crystal & space group & system & theory & remark & result \\
\hline
AlMe2Cl adsorbed on bare tetragonal SrTiO3(001), SrO-ended & - & coverage 0.83 × 10¹⁴ cm⁻², molecular state & RPBE-D3//r2SCAN+rVV10 & not checked against measurements; the real surface's reconstruction is left out & adsorption energy (against half a free [AlMe2Cl]2 molecule) -2.76 eV \\
gaseous RhH(chd) & - & name: (1,3-cyclohexadiene)hydridorhodium & binary-encounter-Bethe (BEB) theory on Hartree-Fock orbitals with an ωB97M-V threshold & not checked against measurements; Hartree-Fock's electronic state may differ from DFT's & electron-impact ionization rate coefficient (Maxwellian electrons, kT = 2 eV) 1.1e-15 m³/s; electron-impact ionization rate coefficient (Maxwellian electrons, kT = 3 eV) 6.3e-15 m³/s; electron-impact ionization rate coefficient (Maxwellian electrons, kT = 5 eV) 3.3e-14 m³/s; electron-impact ionization rate coefficient (Maxwellian electrons, kT = 10 eV) 1.5e-13 m³/s \\
hydroxylated α-cristobalite SiO$_{2}$(101) (4.9 OH/nm², single silanols) & - & etch step (*O)3Si(CH3) + HF(g) → (*O)3SiF + CH4(g) (HF replacing CH3), supercell cross-section 1.63 nm² & HSE06-D3(BJ)//r2SCAN+rVV10 with a ωB97M-V cluster correction & not checked against measurements & adsorption energy before reaction (negative if bound) -0.60 eV; reaction energy (from the separated reactants to the separated products) -1.35 eV; reaction energy (from the separated reactants to the adsorbed products, before desorption) -1.43 eV; desorption energy of the gaseous product 0.09 eV \\
amorphous InGaZnO4 of low density (5.24 g/cm³) & - & O atom (bonded to 2 In and 1 Ga at 1.83 to 2.13 Å) (the lower in coupling of 2 such), defect-free, quenched sample 1 & DFT (r2SCAN) & such values missed their lab check; a learned potential made the glass & quadrupole coupling C_Q of ¹⁷O 4.24 MHz; field-gradient asymmetry η 0.86 \\
4H-SiC(0001) surface with one OH group bonded to each topmost Si & - & MoCl5 adsorbed, simulation cell cross-section 0.98 nm² & transition-state theory on optB88-vdW//r2SCAN+rVV10 & not checked against measurements; on the hexagonally stacked one of this polytype's two terraces & log10 of the rate constant of molecular desorption in s⁻¹ (150 °C) 11.0; log10 of the rate constant of molecular desorption in s⁻¹ (250 °C) 12.1; log10 of the rate constant of molecular desorption in s⁻¹ (350 °C) 12.9 \\
neon–rhenium neutral-atom pair in isolation & - & state: lowest found, energy reference: free atoms & scalar-relativistic PBE0 & not checked against measurements & interaction energy (0.6 Å apart) 595.9 eV; interaction energy (0.7 Å apart) 336.4 eV; interaction energy (0.8 Å apart) 199.9 eV \\
unimolecular gas-phase decomposition of MgBr(NH$_{2}$) to MgBr + NH$_{2}$ & - & - & ωB97M-V//ωB97X-D3(BJ) & not checked against measurements & bond dissociation energy at 0 K 3.59 eV \\
ceria (CeO$_{2}$) & Fm-3m, cubic & Cl at an interstitial site & G0W0 from r2SCAN + r2SCAN relaxation energies & a lower state may be missing; r2SCAN misplaces the host's 4f levels; the host's gap may be too narrow; not converged with the cell's size; not checked against measurements & transition level above valence band (+1/-1) 1.49 eV \\
zinc-blende GeSi & F-43m, cubic & In substitutional on Si, ordered host, defect in charge state -1 & DFT (PBEsol) & - & distance from In to Ge (the 4 nearest Ge) 2.54 Å; stretching force constant between In and Ge (the 4 nearest Ge) 7.4 eV/Å² \\
Si(100)-(2×1), with one F on each dimer atom & - & etch step (*O)2(*SiF)SiF + F(g) → (*O)(*SiF)SiF2 + *O• (F• breaking the Si-O back bond, from the Si side; O inserted in two of its back bonds), 1.18 nm² cell & HSE06-D3(BJ)//r2SCAN+rVV10 & this method missed its lab check on barriers; a barrierless path may exist; its electronic state is in doubt; other bonds change too; semilocal DFT tends to lower or remove radicals' barriers; the saddle covers only a later part of the step; the saddle covers only part of the step & reverse barrier 1.54 eV \\
the reaction Ru(dmpd)* + O* → Ru* + CH3C(CH2)CHC(CH3)CH2O* on Ru(0001) & - & dmpd: 2,4-dimethylpentadienyl & rev-vdW-DF2 & the saddle is only one stage's, and another may be higher; DFT didn't follow the whole path; the saddle is mainly another motion than the bond's breaking & Ru-C distance in the transition state (breaking bond) 2.11 Å; C-O distance in the transition state (forming bond) 1.44 Å; magnitude of the transition state's imaginary frequency (rigid slab) 75 cm-1; net Bader charge on the adsorbate in the transition state -0.50 e; zero-point correction to the forward barrier -0.01 eV \\
OH-terminated amorphous TiO$_{2}$ (4.1 OH nm⁻²) & - & tetrakis(dimethylamido)hafnium adsorbed on a full inhibitor layer of 3-hexyne (bound by hexyne + H* → C6H11*; 2.7 per nm²), less one molecule per cell,, simulation cell cross-section 1.46 nm² & transition-state theory on r2SCAN+rVV10 & not checked against measurements; it binds more strongly between the inhibitors; one patch of a glass that a learned potential made; rates may be too high at low temperature; with estimated vibrations & Arrhenius activation energy of molecular desorption (250 °C) 0.77 eV; log10 of the prefactor of molecular desorption in s⁻¹ (250 °C) 19.1; log10 of the rate constant of molecular desorption in s⁻¹ (150 °C) 9.8; log10 of the rate constant of molecular desorption in s⁻¹ (250 °C) 11.6; log10 of the rate constant of molecular desorption in s⁻¹ (350 °C) 12.8 \\